ωB97M-V/SMD//B3LYP-D4 predicts that TS3 (SiF<sub>3</sub>-NHSi(CH<sub>3</sub>)<sub>3</sub> + H<sub>3</sub>PO<sub>4</sub>, Si–N cleavage path, SiCN cluster model, aq.) (3 further explicit waters, etchant at 1 mol/L, associative path; at this point: Si-O forms) has a Si(central)–N(leaving) Wiberg index of 0.56, a central Si atomic charge (IAO) of 1.98 e, an IAO partial charge of the leaving nitrogen atom of -0.95 e and a bond order (Wiberg) of the nascent Si–O bond of 0.07. r²SCAN-D4/SMD//B3LYP-D4 gives aqueous Si–N bond cleavage in Si(NH<sub>2</sub>)(OH)<sub>2</sub>-NHSiH<sub>3</sub> (Si3N4 cluster model) by H2O with the assistance of H<sub>3</sub>PO<sub>4</sub> (3 further explicit waters, etchant at 1 mol/L, associative path) (remark: this method missed its lab check; the change with temperature is unreliable; another of the molecules may react from a side branch more easily; ωB97M-V's Si-N barriers are far below those from measured etch rates) a log10 of the reaction rate per bond in 1/s from the Eyring equation at 80 °C with 1 M etchant of 7.9 and a log10 of the reaction rate per bond in 1/s from the Eyring equation at 160 °C with 1 M etchant of 8.5.